Computed values

Compound & System & Theory & Remark & Net s spin on the atom (in its PAW sphere) [electrons] & Net p spin on the atom (in its PAW sphere) [electrons] & Net d spin on the atom (in its PAW sphere) [electrons] \\
\hline
amorphous InGaZnO4 & In atom (neighbours O at 2.05, 2.07, 2.14, 2.15 and 2.27 Å; nearest metal Ga at 3.04 Å; 5.32 Å from the defect) at an O vacancy (charge +1; the missing O was bonded to 2 In and 1 Ga; nearest metals In at 1.9 Å, In at 2.0 Å, Ga at 2.6 Å, Ga at 2.7 Å and In at 3.5 Å) & r2SCAN & a learned potential made the glass & 0.004 & 0.003 & 0.001 \\